TiHfAsSb in P3m1, no. 156, P3m1 site ordering, fraction of unlike pairs = 25%; PET-OMAD-S (machine-learned potential); energy relative to the P63mc order: -73.21 meV/atom
Ga4SbAs3 in Pm; r²SCAN; energy relative to the P63mc order: 6.244 meV/atom
SbSeBr in P3m1, no. 156, P3m1 site ordering, fraction of unlike pairs = 12%; LDA (remark: doubtful: it includes the strain energy of another functional's geometry); energy relative to the P63mc order: 146.3 meV/atom
ordered GaTe0.5S0.5 in P3m1, no. 156, P3m1 site ordering, fraction of unlike pairs = 17%; PBEsol+D3(BJ) (remark: doubtful: it includes the strain energy of another functional's geometry); energy relative to the P63mc order: -0.511 meV/atom